Within GGA-PBEsol, a (100)-oriented MgHg2Te3 surface (space group I-4m2, #119) (9.2 Å thick) is found to have a surface energy σ of 0.23 J/m². Within LAK, a (100)-oriented tetragonal ZrO2 surface (9.1 Å thick) (remark: doubtful: it includes the strain energy of another functional's geometry) is found to have a surface energy σ of 1.64 J/m². When ZrO2 (tetragonal, P42/nmc) is measured, the mean surface energy is 0.9 J/m² (powder, nanostructure, surface enthalpy, nanocrystalline, area from XRD crystallite size, oxide melt solution calorimetry). Within PBE+D3, a (001)-oriented CuP2 surface (space group P21/c, #14) (13.9 Å thick) (remark: doubtful: it includes the strain energy of another functional's geometry) is found to have a surface energy σ of 1.50 J/m². a (111)-oriented antifluorite Li2Te surface (space group Fm-3m, #225) (11.3 Å thick) was studied in SevenNet-0 (machine-learned potential), where its surface energy σ equals 0.23 J/m². Within GGA-PBE, a (11-20)-oriented CoCu surface (space group P-6m2, #187) (6.2 Å thick) is found to have a surface energy σ of 1.91 J/m². a (010)-oriented C54-TiSi2 surface (10.2 Å thick) was studied in CHGNet 0.3.0 (machine-learned potential), where its surface energy σ equals 1.11 J/m². Within DFT-LDA, a (10-10)-oriented wurtzite InSb surface (space group P63mc, #186) (7.9 Å thick) is found to have a surface energy σ of 0.44 J/m². Within GGA-PBEsol, a (110)-oriented RuNiGe2 surface (space group P4/mmm, #123) (8.5 Å thick) is found to have a surface energy σ of 0.97 J/m². Within GGA-PBE, a (10-11)-oriented TiO2 surface (space group P3121, #152) (7.8 Å thick) (remark: doubtful: it includes the strain energy of another functional's geometry) is found to have a surface energy σ of 0.32 J/m². Measurements on TiO2 (rutile, P42/mnm) find a mean surface energy of 2.2 J/m² (surface enthalpy). Within SevenNet-l3i5 (machine-learned potential), the (110) surface of HfSiO4 (space group I41/amd) (4.7 Å film) is found to have a surface energy σ of 1.24 J/m². Within GGA-PBEsol, a (11-20)-oriented Pb4SnSe5 surface (space group R-3m, #166) (4.3 Å thick) is found to have a surface energy σ of 0.27 J/m². a (11-20)-oriented RuNiAl6 surface (space group P-6m2, #187) (8.4 Å thick) was studied in r²SCAN (remark: doubtful: it includes the strain energy of another functional's geometry), where its surface energy σ equals 1.32 J/m². Within GGA-PBEsol, the (001) surface of FeCo3 (space group C2/c) (8.1 Å film) is found to have a surface energy σ of 2.52 J/m². Within r²SCAN, a (001)-oriented rock-salt RbF surface (11.5 Å thick) is found to have a surface energy σ of 0.19 J/m². a (001)-oriented Mn2Fe3 surface (space group Immm, #71) (12.5 Å thick) was studied in GGA-PBE (remark: doubtful), where its surface energy σ equals 2.94 J/m². Within PET-OMAD-S (machine-learned potential), the (110) surface of CdO (space group F-43m) (10.9 Å film) is found to have a surface energy σ of 0.83 J/m². In experiments on CdO (Fm-3m), the mean surface energy is 0.5 J/m² (rough surface enthalpy from heat of dissolution of powder, heat of solution calorimetry). The (100) surface of TaNbO5 (space group Pmn21) (3.9 Å film) was studied in GGA-PBE, where its surface energy σ equals 0.52 J/m². The (100) surface of PdNiSi2 (space group Pmn21) (6.8 Å film) was studied in GGA-PBEsol, where its surface energy σ equals 1.80 J/m². a (010)-oriented ordered GeS0.5Te0.5 surface (space group Cm, #8) (16.1 Å thick) was studied in GGA-PBE, where its surface energy σ equals 0.22 J/m². Within GGA-PBEsol, a (11-20)-oriented ordered ZnS0.75Se0.25 surface (space group P3m1, #156) (5.7 Å thick) is found to have a surface energy σ of 0.47 J/m². a (001)-oriented TiW2 surface (space group Fmmm, #69) (13.3 Å thick) was studied in SevenNet-l3i5 (machine-learned potential), where its surface energy σ equals 2.95 J/m². a (11-20)-oriented InScZnO4 surface (space group R3m, #160) (5.1 Å thick) was studied in GGA-PBEsol, where its surface energy σ equals 1.18 J/m². Within GGA-PBEsol, a (001)-oriented Ga2Al2GeO8 surface (space group C2/m, #12) (15.2 Å thick) is found to have a surface energy σ of 1.55 J/m². Within CHGNet 0.3.0 (machine-learned potential), the (110) surface of CuTlSe2 (space group I-42d) (8.3 Å film) is found to have a surface energy σ of 0.14 J/m².